First-principles data

* ordered LaRuGe0.5Si0.5 (P4mm), neutral Ru self-interstitial, 24-atom cell, from the pure elements: DFT-PBEsol formation energy E_f 1.23 eV
* NiCo4RhIr2 (P4/mmm), neutral Ir-site vacancy (next to 8 Co and 4 Ni), 32-atom cell, from the pure elements: PET-OMat-S (machine-learned potential) formation energy E_f 1.80 eV
* MgBaSi (Pnma), neutral Mg-on-Ba antisite defect, 24-atom cell, from the pure elements: DFT-r2SCAN formation energy E_f 1.42 eV
* MnNa2SiSe4 (P-4), neutral Mn-on-Na antisite defect (site 1 of 3), 32-atom cell, from the pure elements: DFT-PBEsol formation energy E_f 2.66 eV
* Pt3Ti2S5Se5 (P3m1), neutral S-site vacancy (site 3 of 5), 45-atom cell, from the pure elements: HSE06+D3(BJ) (remark: doubtful: it includes the strain energy of another functional's geometry) formation energy E_f 2.67 eV
* Al2CrNb3C2 (P3m1), neutral Al-on-Nb antisite defect (site 3 of 3), 32-atom cell, from the pure elements: DFT-PBEsol formation energy E_f 1.57 eV
* ordered KSbSe0.5Te1.5 (P1), neutral Se-on-Te antisite defect (site 2 of 3), 32-atom cell, from the pure elements: PET-OMat-S (machine-learned potential) formation energy E_f -0.40 eV
* ceria (cerium(IV) oxide), neutral interstitial Zn atom, 24-atom cell, O-rich: SevenNet-l3i5 (machine-learned potential) formation energy E_f 2.86 eV